formula  case  functional  remark  result
HCl-dosed m-HfO2(-111), initially clean, at an uptake of 1.5 HCl nm⁻²  reaction HCl(g) → HCl(surface, split or whole), 1.31 nm² supercell  HSE06//r2SCAN+rVV10  not checked against measurements  mean differential reaction energy over the range from zero to this coverage -1.83 eV; incremental reaction energy, averaged from 0.8 per nm² up to this coverage -1.82 eV
S-covered Cu(111) at a coverage of 6.1 S atoms/nm², starting from the clean surface  reaction 1/2 S2(g) → S(surface), 0.66 nm² supercell  rev-vdW-DF2//r2SCAN+rVV10  r2SCAN+rVV10 missed its lab check  mean differential reaction energy over the range from zero to this coverage -1.91 eV; incremental reaction energy, averaged from 4.6 per nm² up to this coverage -1.72 eV